Calculated properties

| formula | space group | theory | result |
|---|---|---|---|
| Sr3TcO6 | P21/c | r2SCAN meta-GGA | Tc 4d orbital occupancy per atom 4.3; occupied Tc 4d band center relative to the Fermi level -5.51 eV; O 2p orbital occupancy per atom 5.1; occupied O 2p band center relative to the Fermi level -3.33 eV |
| La2Pt3GeSi4 | P-4m2 | r2SCAN meta-GGA | Ge 4s orbital occupancy per atom 1.4; occupied Ge 4s band center relative to the Fermi level -8.68 eV; Ge 4p orbital occupancy per atom 2.6; occupied Ge 4p band center relative to the Fermi level -4.60 eV; Si 3p orbital occupancy per atom 2.7; occupied Si 3p band center relative to the Fermi level -3.98 eV |
| La6AgGa | I4/mmm | r2SCAN meta-GGA | Ga 4s orbital occupancy per atom 1.2; occupied Ga 4s band center relative to the Fermi level -5.92 eV; Ga 4p orbital occupancy per atom 2.1; occupied Ga 4p band center relative to the Fermi level -1.34 eV |
| Mg6GaBi3 | Pbam | r2SCAN+rVV10 | Bi 6p orbital occupancy per atom 4.7; occupied Bi 6p band center relative to the Fermi level -2.79 eV |